Calculated properties

At the DFT-HSE06 level, zirconium on the aluminum site near the interface of a-ZrO2 on a-Al2O3 (layer: amorphous Al2O3, distance from interface 1: 1.0 Å, bonded atoms: 5 O) (remark: one site in one model; the glass itself may hold the carrier; not converged with the cell's size; this method missed its lab check) shows a transition level above valence band of amorphous ZrO2 (+1/-1) of 4.63 eV, a transition level below conduction band of amorphous ZrO2 (+1/-1) of 0.43 eV, a transition level above valence band of amorphous Al2O3 (+1/-1) of 4.64 eV and a transition level below conduction band of amorphous Al2O3 (+1/-1) of 0.79 eV.
At the HISS level, vacant O site near the boundary between non-crystalline ZrO2 and non-crystalline SiO2 (1.4 Å deep in the a-SiO2 layer measured from interface 2, bonded to 2 Si and 1 Zr) (remark: one site in one model; not converged with the cell's size; the same calculation in HSE06 missed its lab check) shows a transition level above valence band of amorphous ZrO2 (0/-1) of 5.78 eV.